[r2SCAN] AsHfTa (#62): elongation of the equilibrium shape = 1.01, flatness of the equilibrium shape = 1.011, share of the equilibrium shape on its main form of face = 32 %, mean surface energy of the equilibrium shape = 1.90 J/m², formation energy of a 5 nm particle = -0.524 eV per atom, sphericity of the equilibrium shape = 0.94
[r2SCAN] Ba4Nb3O10 (#139): elongation of the equilibrium shape = 1, flatness of the equilibrium shape = 2.242, share of the equilibrium shape on its main form of face = 54 %, mean surface energy of the equilibrium shape = 0.82 J/m², formation energy of a 5 nm particle = -2.969 eV per atom, sphericity of the equilibrium shape = 0.80
[r2SCAN] GdO2Y (#194) (remark: with most of the surface rearranged): elongation of the equilibrium shape = 1.43, flatness of the equilibrium shape = 1, mean surface energy of the equilibrium shape = 0.90 J/m², formation energy of a 5 nm particle = -2.963 eV per atom, sphericity of the equilibrium shape = 0.93
[r2SCAN] N9ScTi9 (#2): elongation of the equilibrium shape = 1.01, flatness of the equilibrium shape = 1.01, share of the equilibrium shape on its main form of face = 34 %, mean surface energy of the equilibrium shape = 1.561 J/m², formation energy of a 5 nm particle = -1.752 eV per atom, sphericity of the equilibrium shape = 0.81
[r2SCAN] NiAs-type BaO: elongation of the equilibrium shape = 1.009, flatness of the equilibrium shape = 1, share of the equilibrium shape on its main form of face = 42 %, mean surface energy of the equilibrium shape = 0.68 J/m², formation energy of a 5 nm particle = -2.636 eV per atom, sphericity of the equilibrium shape = 0.96
[r2SCAN+U] FeMoO7V (#2): elongation of the equilibrium shape = 1.41, flatness of the equilibrium shape = 1.739, share of the equilibrium shape on its main form of face = 50 %, mean surface energy of the equilibrium shape = 0.33 J/m², formation energy of a 5 nm particle = -1.954 eV per atom
[r2SCAN+rVV10] Eu2GePd (#38): elongation of the equilibrium shape = 1.03, flatness of the equilibrium shape = 1.22, share of the equilibrium shape on its main form of face = 33 %, mean surface energy of the equilibrium shape = 0.911 J/m², formation energy of a 5 nm particle = -0.556 eV per atom, sphericity of the equilibrium shape = 0.92
[r2SCAN+rVV10] Sb2Sc5Se (#62): elongation of the equilibrium shape = 1.09, flatness of the equilibrium shape = 1.05, share of the equilibrium shape on its main form of face = 38 %, mean surface energy of the equilibrium shape = 1.197 J/m², formation energy of a 5 nm particle = -0.937 eV per atom, sphericity of the equilibrium shape = 0.94
[r2SCAN+rVV10] K2Pb2Te3 (#15): elongation of the equilibrium shape = 1.02, flatness of the equilibrium shape = 1.03, share of the equilibrium shape on its main form of face = 16 %, mean surface energy of the equilibrium shape = 0.28 J/m², formation energy of a 5 nm particle = -0.697 eV per atom, sphericity of the equilibrium shape = 0.948
[r2SCAN] Cu3LiNi2 (#166): elongation of the equilibrium shape = 1, flatness of the equilibrium shape = 1.14, share of the equilibrium shape on its main form of face = 27 %, mean surface energy of the equilibrium shape = 1.596 J/m², formation energy of a 5 nm particle = 0.155 eV per atom, sphericity of the equilibrium shape = 0.94
[r2SCAN+rVV10] BiSc6Te5 (#12): elongation of the equilibrium shape = 1, flatness of the equilibrium shape = 1.002, mean surface energy of the equilibrium shape = 0.58 J/m², formation energy of a 5 nm particle = -1.085 eV per atom, sphericity of the equilibrium shape = 0.81
[r2SCAN+rVV10] Bi8Te9 (R-3m): elongation of the equilibrium shape = 1, flatness of the equilibrium shape = 2.89, share of the equilibrium shape on its main form of face = 58 %, mean surface energy of the equilibrium shape = 0.30 J/m², formation energy of a 5 nm particle = -0.136 eV per atom, sphericity of the equilibrium shape = 0.76
[r2SCAN] InPdSc2 (#123): elongation of the equilibrium shape = 1, flatness of the equilibrium shape = 1.032, mean surface energy of the equilibrium shape = 1.17 J/m², formation energy of a 5 nm particle = -0.536 eV per atom, sphericity of the equilibrium shape = 0.93
[r2SCAN] Ni4Ir (I4/m): elongation of the equilibrium shape = 1, flatness of the equilibrium shape = 1.01, share of the equilibrium shape on its main form of face = 66 %, mean surface energy of the equilibrium shape = 2.26 J/m², formation energy of a 5 nm particle = 0.213 eV per atom, sphericity of the equilibrium shape = 0.93
[r2SCAN+rVV10] Pd3S8 (#148): elongation of the equilibrium shape = 1, flatness of the equilibrium shape = 1.016, mean surface energy of the equilibrium shape = 0.50 J/m², formation energy of a 5 nm particle = -0.167 eV per atom
[r2SCAN] Ruddlesden-Popper Sr3Mo2O7 (I4/mmm): elongation of the equilibrium shape = 1, flatness of the equilibrium shape = 1.3, share of the equilibrium shape on its main form of face = 38 %, mean surface energy of the equilibrium shape = 1.10 J/m², formation energy of a 5 nm particle = -2.576 eV per atom, sphericity of the equilibrium shape = 0.89
[r2SCAN+D4] S5Ti (#63): elongation of the equilibrium shape = 1.35, flatness of the equilibrium shape = 2.26, share of the equilibrium shape on its main form of face = 52 %, mean surface energy of the equilibrium shape = 0.23 J/m², formation energy of a 5 nm particle = -0.622 eV per atom, sphericity of the equilibrium shape = 0.77
[r2SCAN+rVV10] GeHo3Te2 (#70): elongation of the equilibrium shape = 1.01, flatness of the equilibrium shape = 1.009, share of the equilibrium shape on its main form of face = 66 %, mean surface energy of the equilibrium shape = 0.79 J/m², formation energy of a 5 nm particle = -1.309 eV per atom
[r2SCAN+rVV10] Nb3Se4 (#176): elongation of the equilibrium shape = 1.25, flatness of the equilibrium shape = 1, share of the equilibrium shape on its main form of face = 55 %, mean surface energy of the equilibrium shape = 0.865 J/m², formation energy of a 5 nm particle = -0.880 eV per atom, sphericity of the equilibrium shape = 0.93
[r2SCAN+rVV10] AsNaZn (#129): elongation of the equilibrium shape = 1, flatness of the equilibrium shape = 1.75, share of the equilibrium shape on its main form of face = 37 %, mean surface energy of the equilibrium shape = 0.54 J/m², formation energy of a 5 nm particle = -0.440 eV per atom, sphericity of the equilibrium shape = 0.89
[r2SCAN] BN3Zr4 (#221): elongation of the equilibrium shape = 1, flatness of the equilibrium shape = 1, share of the equilibrium shape on its main form of face = 100 %, mean surface energy of the equilibrium shape = 1.559 J/m², formation energy of a 5 nm particle = -1.482 eV per atom, sphericity of the equilibrium shape = 0.81
[r2SCAN] Nb4GaC2 (Cmcm): elongation of the equilibrium shape = 1.05, flatness of the equilibrium shape = 1.05, share of the equilibrium shape on its main form of face = 48 %, mean surface energy of the equilibrium shape = 2.31 J/m², formation energy of a 5 nm particle = -0.330 eV per atom, sphericity of the equilibrium shape = 0.91
[r2SCAN] Al3Fe4 (#139): elongation of the equilibrium shape = 1, flatness of the equilibrium shape = 1.29, share of the equilibrium shape on its main form of face = 42 %, mean surface energy of the equilibrium shape = 1.701 J/m², formation energy of a 5 nm particle = -0.013 eV per atom
[r2SCAN] L10 NiPt (#123): elongation of the equilibrium shape = 1, flatness of the equilibrium shape = 1.01, mean surface energy of the equilibrium shape = 1.85 J/m², formation energy of a 5 nm particle = 0.069 eV per atom, sphericity of the equilibrium shape = 0.91
[r2SCAN+rVV10] NiSSn (#198): elongation of the equilibrium shape = 1, flatness of the equilibrium shape = 1, share of the equilibrium shape on its main form of face = 30 %, mean surface energy of the equilibrium shape = 1.079 J/m², formation energy of a 5 nm particle = -0.323 eV per atom, sphericity of the equilibrium shape = 0.97
[r2SCAN] V-phase AlSc2Si2: elongation of the equilibrium shape = 1.22, flatness of the equilibrium shape = 1, share of the equilibrium shape on its main form of face = 37 %, mean surface energy of the equilibrium shape = 1.37 J/m², formation energy of a 5 nm particle = -0.551 eV per atom, sphericity of the equilibrium shape = 0.95
[r2SCAN] WC-type NV: elongation of the equilibrium shape = 1.08, flatness of the equilibrium shape = 1, mean surface energy of the equilibrium shape = 3.34 J/m², formation energy of a 5 nm particle = -1.135 eV per atom, sphericity of the equilibrium shape = 0.97, share of the equilibrium shape on {0001} = 1.2 %
[r2SCAN+rVV10] Ba3Zr2O7 (I4/mmm): elongation of the equilibrium shape = 1, flatness of the equilibrium shape = 1.53, share of the equilibrium shape on its main form of face = 43 %, mean surface energy of the equilibrium shape = 1.05 J/m², formation energy of a 5 nm particle = -3.398 eV per atom, sphericity of the equilibrium shape = 0.868
[r2SCAN+rVV10] GeSc (#63): elongation of the equilibrium shape = 1.04, flatness of the equilibrium shape = 1.069, share of the equilibrium shape on its main form of face = 65 %, mean surface energy of the equilibrium shape = 1.29 J/m², formation energy of a 5 nm particle = -0.716 eV per atom, sphericity of the equilibrium shape = 0.89
[r2SCAN] BaO9Si4 (#188) (remark: with most of the surface rearranged): elongation of the equilibrium shape = 1, flatness of the equilibrium shape = 1.08, share of the equilibrium shape on its main form of face = 74 %, mean surface energy of the equilibrium shape = 1.192 J/m², formation energy of a 5 nm particle = -2.981 eV per atom, sphericity of the equilibrium shape = 0.92
[r2SCAN] MnP-type GeNi: elongation of the equilibrium shape = 1.03, flatness of the equilibrium shape = 1.067, share of the equilibrium shape on its main form of face = 26 %, mean surface energy of the equilibrium shape = 1.41 J/m², formation energy of a 5 nm particle = -0.115 eV per atom, sphericity of the equilibrium shape = 0.95
[r2SCAN] Ru5Ir (P-62m): elongation of the equilibrium shape = 1, flatness of the equilibrium shape = 1.07, share of the equilibrium shape on its main form of face = 43 %, mean surface energy of the equilibrium shape = 3.159 J/m², formation energy of a 5 nm particle = 0.298 eV per atom, sphericity of the equilibrium shape = 0.96